Simulation summary

amorphous InGaZnO4 with a low mass density of 5.24 g cm⁻³, In atom (bonded to 6 O; 3.84 Å from the defect) at an O vacancy holding one H (charge +1; as H on metal; the missing O was bonded to 2 In, 1 Ga and 1 Zn; nearest metals Ga at 1.8 Å, Zn at 2.0 Å, In at 2.5 Å, In at 3.1 Å and In at 3.7 Å); r²SCAN (remark: not checked against measurements; a learned potential made the glass; without the cell's charged background, about 0.2 eV higher per unit of positive charge; with the core hole its sign may differ); initial-state In 1s core-level binding energy shift relative to the In average in the defect-free film: 0.18 eV; initial-state contribution to the In 1s binding energy shift, referenced to the same atom with no defect present: 0.24 eV
Si, Au at a substitutional site next to F at an interstitial site (Au_{Si}–F_{i}), charge -1, spin 1/2, about Cs symmetry, nucleus: F with 1 Si at 1.63 Å, part of the defect, 2.67 Å from the atom with the most spin; HSE (remark: sensitive to the k-mesh); ∫(ρ↑ − ρ↓) dV over the atom's Voronoi cell: 0.015 electrons; site-projected net spin of s character (PAW sphere): 0.001 electrons; atomic p spin population ρp (PAW sphere): 0.003 electrons
bare cubic TaN(100), distorted, Mo atom (in F6Mo; bonded to 6 F, and to N and Ta of the surface) of reacted MoF6 (split into F5Mo (on N and Ta) and F (on Ta)), coverage 0.65 per nm²; r2SCAN on r2SCAN+rVV10 geometries (remark: the thin slab distorts; the surface is metastable, as it has a lower form; other products may be lower); Q_Bader of Mo (ground state): 1.97 e; Mo Bader charge (core-hole state, incl. hole charge): 1.68 e; Bader electron gain ΔN of the adsorbate in response to core ionization (overestimates the transferred charge): 1.12
GaCl(NSi2H6)⁻ formation by electron attachment to gas-phase GaCl2(NSi2H6) with loss of a neutral chlorine atom; PBE0-D3(BJ)//ωB97X-D3(BJ) (remark: not checked against measurements); thermodynamic threshold (T = 0 K): 1.37 eV
V_O with added S near the a-SiO2/a-InGaZnO4 interface, a-InGaZnO4 side of interface 1, d = 0.8 Å; r²SCAN (remark: one site in one model; shallow levels aren't counted; includes a wider rearrangement of the stack); lowest-formation-energy charge state with the Fermi level at the valence band edge of amorphous InGaZnO4: 4 e; stable defect charge for the Fermi level at the bottom of the conduction band of amorphous InGaZnO4: 0.00 e
Cl-adsorbed monolayer MoS2 at a coverage of 8.6 Cl nm⁻², reaction 1/2 Cl2(g) → Cl(surface), lateral cell area of 1.40 nm²; HSE06//r2SCAN+rVV10 (remark: not checked against measurements; a rebuilt layer, which a real surface needn't reach); mean reaction energy between zero coverage and this coverage: 0.37 eV; average reaction energy from 2.9 per nm² to this coverage: 0.15 eV
methylated amorphous SiO2 as a model for SiOCH, with 2.8 Si–CH3 nm⁻² and 1.4 OH nm⁻², reaction O-H* + Ru(chd)(CO)3 → O-Ru(CO)3(chd·H)* (Ru(chd)(CO)3 = tricarbonyl(1,3-cyclohexadiene)ruthenium) at a full inhibitor layer of butylphosphonic acid (bound by BuPO3H2 + OH* → PC4H10O3* + H2O; 0.7 per nm²), lateral cell area: 1.45 nm²; r2SCAN+rVV10 (remark: an unconfirmed saddle; one patch of a glass that a learned potential made; the slab may have a lower form); net Bader charge of the reacting O atom at the TS: -1.53 e; net Bader charge of the reacting H atom at the TS: 0.23 e; net Bader charge of the reacting Ru atom at the TS: 0.98 e; net Bader charge of the reacting C atom at the TS: -0.19 e
the gas-phase dissociative ionization e⁻ + SbF2Cl → SbFCl⁺ + F + 2 e⁻; ωB97M-V//ωB97X-D3(BJ) (remark: not checked against measurements); thermodynamic threshold (T = 0 K): 13.23 eV
fcc Cu Σ99 [1-10](557) symmetric tilt grain boundary; GGA-PBEsol (remark: not checked against measurements; a lower structure may exist; the work of separation may be too high; may not be converged; the cut leaves faces that lie above the crystal's plain ones; may depend on the cell's size); W_sep: 3.19 J m⁻²
benzene adsorbed on fluorinated α-Al2O3(0001), with 15.3 bridging F per nm², molecularly adsorbed at 0.73 per nm²; rev-vdW-DF2//r2SCAN+rVV10 (remark: not checked against measurements); adsorption energy (negative if bound): -0.31 eV
amorphous phase of In-Ga-Zn-O with 2:1:2 cation stoichiometry, In atom (bonded to 6 O; to 5 O without the defect; 3.35 Å from the defect) at interstitial H (charge -1; as a hydroxyl; nearest metals Ga at 2.3 Å, In at 2.4 Å, In at 2.6 Å, Zn at 2.7 Å and In at 2.9 Å); r²SCAN (remark: not checked against measurements; a learned potential made the glass; metals trap two of the electrons, and in HSE06 such forms are almost never as stable as charge +1; without the cell's charged background, about 0.2 eV higher per unit of positive charge; with the core hole its sign may differ); initial-state In 1s core-level binding energy shift relative to the In average in the defect-free film: -0.05 eV; initial-state contribution to the In 1s binding energy shift, referenced to the same atom with no defect present: -0.15 eV
a-HfO2 with an OH site density of 6.7 sites/nm², MoO2Cl2 adsorbed, lateral cell area: 1.19 nm²; ωB97M-V//r2SCAN+rVV10 (remark: not checked against measurements; one patch of a glass that a learned potential made); ΔE_ads for the molecularly adsorbed state (negative = stable): -1.86 eV
gas-phase dissociative ionization e⁻ + Al(iPr)2 → Al(iPr) + iPr⁺ + 2 e⁻; ωB97M-V//ωB97X-D3(BJ) (remark: not checked against measurements); thermodynamic threshold (T = 0 K): 8.58 eV
zinc-blende SiGe (space group F-43m), O at an interstitial site next to O at an interstitial site (O_{i}–O_{i}), an ordered alloy, charge 0, atom: O with 1 Si at 1.61 Å and 1 Ge at 1.82 Å, part of the defect; r2SCAN ΔSCF (remark: such values missed their lab check; one k-point can split like atoms by about 0.3 eV); O 1s core-level binding energy shift relative to interstitial O in charge state 0: 0.21 eV; initial-state contribution to the O 1s core-level shift relative to interstitial O in charge state 0: 0.21 eV; O 1s XPS shift due to final-state effects (referenced to interstitial oxygen in the 0 charge state): 0.00 eV
Hf_Si in NiSi2(111) (Si-terminated, top-plane site); BEEF-vdW on rescaled rev-vdW-DF2 geometries (remark: the same calculation in rev-vdW-DF2 missed its lab check on pure metals); substitutional formation energy E_form (Hf supplied by solid hafnium, Si removed to solid silicon): 0.55 eV; E_seg (vs. equivalent site 4.6 Å deep, negative when this site is preferred): 0.46 eV
H loss from CCHCHCHCHC* to give CCHCHCHCC* and H* on the Si-terminated (210) facet of TiSi (axis convention b < c < a); r2SCAN+rVV10//rev-vdW-DF2 (remark: the same calculation in rev-vdW-DF2 missed its lab check); activation barrier relative to the adsorbed reactant: 1.43 eV